Computed values

CsNaPo in P4/nmm was studied in HSE06, where its computed bandgap energy equals 2.05 eV.
Within r2SCAN, the Cu8Sb (100) surface in I4/mmm (7.8 Å film) is found to have a computed bandgap energy of 0.00 eV.
Within B3LYP, LuOCl (lutetium oxide chloride) in C2/m is found to have a computed bandgap energy of 6.40 eV.
Within vdW-DF-cx, Zr3NiLiCuAl3 in P-62c is found to have a computed bandgap energy of 0.00 eV.
Within HSE12, a sheet of GeBi2Se4 in R-3m (2 layers) is found to have a computed bandgap energy of 1.14 eV.
A sheet of Ag2BrI in P63mc (3 layers) was studied in r2SCAN+D3(BJ), where its computed bandgap energy equals 1.33 eV.
the Au2Al (001) surface in Pnma (8.9 Å film) was studied in HSE06, where its computed bandgap energy equals 0.00 eV. Experiment gives bulk Au2Al (phase not stated) a band gap of 0 eV (metallic, no gap).
A (010) film of Fe2P2O7 (iron(II) diphosphate) (about 12 Å thick) was studied in HISS, where its computed bandgap energy equals 4.88 eV.